Simulation summary

Task: estimate the RPBE//r2SCAN+rVV10 result for the etch step *Cu + *H → CuH(g) (the Cu is an adatom, and takes H from the terrace) on Cu(111) with 1.1×10¹⁴ cm⁻² H adsorbed on the terrace (0.88 nm² cell) (remark: not checked against measurements; the product is barely a minimum).
Answer: surface reaction energy before product desorption 0.24 eV and energy to desorb the gaseous product 1.53 eV

Q: What does ωB97M-V/SMD//B3LYP-D4 with no outer waters give for aqueous [Pt(OH)3(H2O)3]⁺ (octahedral, singlet)?
A: The Wiberg bond order of the Pt–hydroxide bond is 0.62 and the Pt–OH2 Wiberg bond index is 0.27.

Task: estimate the B2GP-PLYP-D3(BJ)//ωB97X-D3(BJ) result for the gas-phase dissociative electron attachment e⁻ + n-C3F7OCH3 → n-C3F7 + OCH3⁻ (parent molecule: heptafluoropropyl methyl ether) (remark: not checked against measurements).
Answer: thermochemical threshold at 0 K 2.68 eV

Task: estimate the HSE06 on r2SCAN geometries result for an O atom (bonded to 2 In and 2 Ga at 1.89 to 2.30 Å) in a-InGaZnO4 (low density, 5.53 g/cc) (defect-free, quenched sample 7) (remark: such values missed their lab check; a learned potential made the glass).
Answer: ¹⁷O NMR quadrupolar coupling parameter C_Q 3.37 MHz